First-principles data

When Cd3MnO4 (Cmmm) is calculated with r2SCAN+U, harmonic, the ⟨ωph⟩ (r2SCAN+U) is 232 1/cm, the zero-point energy (r2SCAN+U) is 43.1 meV per atom, the highest lattice vibrational frequency from r2SCAN with a Hubbard U correction is 502 1/cm, the one-dimensional root-mean-square displacement of oxygen at 0 K from r2SCAN+U is 0.0611 angstrom, the mean force constant of the oxygen sublattice at the r²SCAN+U level is 105 N/m and the one-dimensional root-mean-square displacement of oxygen at 298 K from r2SCAN+U is 0.097 angstrom.
When lithium metatitanate (Cmc21) is calculated with r2SCAN+U, harmonic, the ⟨ωph⟩ (r2SCAN+U) is 411 1/cm, the zero-point energy (r2SCAN+U) is 76.4 meV per atom, the highest lattice vibrational frequency from r2SCAN with a Hubbard U correction is 920 1/cm and the harmonic CV per unit volume at 298 K from r2SCAN with a Hubbard U correction is 2.69 MJ/(m³·K).
We ran r2SCAN+U, harmonic on LiCuO2 (C2/m) and found that its ⟨ωph⟩ (r2SCAN+U) is 372 1/cm, its zero-point energy (r2SCAN+U) is 69.2 meV per atom, its highest lattice vibrational frequency from r2SCAN with a Hubbard U correction is 722 1/cm and its harmonic CV per unit volume at 298 K from r2SCAN with a Hubbard U correction is 3.37 MJ/(m³·K).